DFT results

r2SCAN ΔSCF on r2SCAN+rVV10 geometries predicts that a surface Hf atom (bonded to 6 O, and to N of the adsorbate; 1.0 Å below the adsorbate-free surface's top heavy atom; one of 2 alike) beside intact adsorbed SiH(NMe2)3 on bare, unpassivated (-111) surface of the monoclinic polymorph of HfO2 (coverage = 0.76/nm2) (remark: its lab check passed, but had no case like this; its calibration, in a metal, may not carry over; less sure for a transition metal in a compound) has a Hf 4f7/2 core ionization energy (relative to the vacuum level of the surface with no adsorbate, calibrated using one experimental peak) of 21.61 eV.